Compound & Space group & System & Theory & Remark & Formation enthalpy [eV] \\
\hline
IrWO5 & Amm2 & neutral antisite Ir on the W sublattice, 28-atom supercell, referenced to the pure elements & DFT-LDA & doubtful: it includes the strain energy of another functional's geometry & 5.55 \\
CuBiOTe & P4/nmm & neutral antisite Te on the Bi sublattice, 32-atom supercell, referenced to the pure elements & SCAN & doubtful: it includes the strain energy of another functional's geometry & 1.70 \\
MoSi2-type Hf2Cu & - & neutral O in an interstitial position, supercell of 27 atoms, under hafnium-rich conditions & r2SCAN meta-GGA & - & -4.78 \\
WGeSi & I4mm & neutral Ge monovacancy, 27-atom supercell, referenced to the pure elements & DFT (PBE) & - & 1.67 \\
HfSn3S8 & Cm & neutral S monovacancy (site 1 of 8), 24-atom supercell, referenced to the pure elements & PBE+D3(BJ) & - & 1.79 \\
CoAl2O4 & Fd-3m & neutral Co vacancy, 56-atom cell, from the pure elements & DFT (PBE) & doubtful: it includes the strain energy of another functional's geometry & 1.72 \\
InGa2Sb3 & P1 & neutral antisite In on the Ga sublattice (site 2 of 4), 24-atom supercell, referenced to the pure elements & PET-OMat-S (machine-learned potential) & - & 0.12 \\
MgW & Cmmm & neutral Mg monovacancy, in-plane strain: -1.5% biaxial, plane: (001), cell size: 36 atoms, μ_Mg at the Mg-rich limit & PET-OMAD-S (machine-learned potential) & - & 0.66 \\
W3MoGeSi7 & Pmm2 & neutral antisite Ge on the W sublattice (next to 1 Ge and 9 Si), 24-atom supercell, referenced to the pure elements & PET-OMat-S (machine-learned potential) & - & 4.80 \\
GaAl2N3 & Cmc21 & neutral N-on-Ga antisite, 24-atom cell, from the pure elements & PBEsol+D3 & doubtful: it includes the strain energy of another functional's geometry & 7.11 \\
MoSeTe & - & neutral antisite Se on the Mo sublattice in a sheet, 36-atom supercell, referenced to the pure elements & DFT (PBE) & - & 4.19 \\
Mo4Se7Te & P3m1 & neutral Se vacancy (site 5 of 7), 36-atom cell, from the pure elements & DFT-LDA & doubtful: it includes the strain energy of another functional's geometry & 3.09 \\
Ti2AlN3 & P-1 & neutral Al monovacancy, 36-atom supercell, referenced to the pure elements & revTPSS & doubtful: it includes the strain energy of another functional's geometry & 1.19 \\
ordered Hf0.5Zr0.5O2 & P-421m & neutral Zr monovacancy, 24-atom supercell, referenced to the pure elements & r2SCAN meta-GGA & doubtful: it includes the strain energy of another functional's geometry & 18.11 \\
ordered Sn0.125Ge0.4375Si0.4375 & C2 & neutral Ge monovacancy (site 4 of 4), 32-atom supercell, referenced to the pure elements & r²SCAN+rVV10 & doubtful: it includes the strain energy of another functional's geometry & 2.48 \\
LaTaO4 & C2/c & neutral O monovacancy (4-fold site), 24-atom supercell, referenced to the pure elements & r2SCAN meta-GGA & doubtful: it includes the strain energy of another functional's geometry & 6.33 \\
As2Te3 & C2/m & neutral Te monovacancy (site 1 of 3), supercell of 30 atoms, under arsenic-rich conditions & r2SCAN meta-GGA & doubtful: it includes the strain energy of another functional's geometry & 1.36 \\
Pd6AlBBi & P-6 & neutral B self-interstitial, 27-atom supercell, referenced to the pure elements & SCAN & doubtful: it includes the strain energy of another functional's geometry & 0.15 \\
MgScAlO4 & R3m & neutral Sc interstitial, under +0.5% of biaxial strain in the (0001) plane (on the ordered crystal's own axes), 28-atom cell, from the pure elements & PET-OMat-S (machine-learned potential) & - & 5.39 \\
AgAl3 & Cmmm & neutral Al monovacancy (next to 2 Ag and 10 Al), supercell of 32 atoms, under silver-rich conditions & DFT (PBEsol) & - & 0.71 \\
TlBi2 & P6/mmm & neutral Bi vacancy, 36-atom cell, Bi-rich & PBE+D3(BJ) & doubtful: it includes the strain energy of another functional's geometry & 0.82 \\
Si3CGe2 & P3m1 & neutral F in an interstitial position, 24-atom supercell, referenced to the pure elements & revPBE & doubtful: it includes the strain energy of another functional's geometry & -2.51 \\
TiNbB2 & Amm2 & neutral H in an interstitial position, 28-atom supercell, referenced to the pure elements & r2SCAN meta-GGA & - & -0.20 \\
ordered Ge0.9Sn0.1 & R3m & neutral Ge monovacancy (site 5 of 9), supercell of 30 atoms, under tin-rich conditions & r2SCAN meta-GGA & doubtful: it includes the strain energy of another functional's geometry & 3.02 \\
Ta & Im-3m & neutral Ta self-interstitial, 32-atom supercell, referenced to the pure elements & r2SCAN meta-GGA & - & 6.85 \\
ordered Mo0.5W0.5O3 & P4mm & neutral antisite W on the Mo sublattice, 32-atom supercell, referenced to the pure elements & DFT (PBE) & doubtful: it includes the strain energy of another functional's geometry & -0.94 \\
ordered MgSe0.5Te0.5 & Pmn21 & neutral Mg monovacancy (next to 1 Se and 3 Te), 32-atom supercell, referenced to the pure elements & r2SCAN meta-GGA & - & 4.37 \\
SnGeSi10 & Cm & neutral Ge self-interstitial, 36-atom supercell, referenced to the pure elements & PET-OMAD-S (machine-learned potential) & - & 3.01 \\
CuPt-ordered GaP0.5As0.5 & - & neutral P monovacancy, 28-atom supercell, referenced to the pure elements & rSCAN & doubtful: it includes the strain energy of another functional's geometry & 4.02 \\
HfTe2 & P-3m1 & neutral Hf vacancy, 27-atom cell, Hf-rich & r2SCAN meta-GGA & doubtful: it includes the strain energy of another functional's geometry & 4.32 \\
HfZrN & Pmn21 & neutral Hf vacancy, 24-atom cell, from the pure elements & PET-OMAD-S (machine-learned potential) & - & 3.61 \\
Ga5AlSb6 & P2 & neutral Ga monovacancy (site 3 of 3), 24-atom supercell, referenced to the pure elements & DFT (PBE) & doubtful: it includes the strain energy of another functional's geometry & 1.74 \\